MACE-MPA-0 (machine-learned potential) predicts that UIrSb [F4̄3m] (remark: without LO-TO splitting) has a highest Γ-point phonon frequency of 145 cm-1.